DFT results

a parallel bilayer of GaSe-type AlS on PtS2 with its upper layer shifted 1/6 of the cell's long diagonal from AbC CaaC stacking (letters from the bottom, anions uppercase, strained to a common lattice, AbC AbbA reached at 1/3) was studied in r2SCAN+rVV10 (remark: not checked against measurements), where its energy relative to AbC AbbA stacking equals 42.51 meV per unit cell, its d_int (distance between the layers' facing atomic planes) equals 3.490 Å and its Δφ (electrostatic potential in vacuum, above minus below) equals 113.0 mV.